First-principles data

When Bi₂ClO₄Sm [P4/mmm] (at 300 K) is calculated with DFT-r2SCAN, the median v_g of heat-carrying phonons along the κ_max direction is 1.9 km/s and the median phonon scattering time for heat-carrying modes in the direction of best heat conduction is 13 ps.
When HfOS (hafnium oxysulfide) [P2₁3] is calculated with DFT-r2SCAN, the maximum phonon wavenumber is 633 cm⁻¹, the maximum ω_LO(Γ) is 633 cm⁻¹, the DOS-weighted average phonon frequency ω_av is 294 cm⁻¹, the θ_D (from mean phonon frequency) is 565 K, the largest phonon band gap is 146 cm⁻¹ and the zero-point energy correction is 54.8 meV per atom.